Calculated properties

* β-chromium(III) arsenate, lead-on-chromium substitution (PbCr), 1 in every 8 substituted: r2SCAN+rVV10 calculated largest gap near EF 0.640 eV, calculated energy gap between occupied and unoccupied states 0.548 eV
* Mg2Rh5NiB2 in P4/mbm, neutral magnesium-on-nickel antisite (MgNi), cell size N_atoms = 40: r²SCAN average DOS within approximately ±0.4 eV of the Fermi level 0.432 states/eV per atom, spin polarization near the Fermi level -17.05 %, total magnetic moment per cell 3.646 μB, maximum local spin moment 0.965 μB
* CuBSe2 (010) in Pna2_1, 11.0 Å thin film: HSE06 mean distance to the closest neighbouring atom 2.105 angstrom, slab thickness d between the centres of the outermost atoms 10.23 angstrom, minimum nearest-neighbour distance 1.912 angstrom
* ordered LiTe0.5S1.5 (010) in P2_1/c, 11.3 Å thin film: r²SCAN workfunction 5.73 eV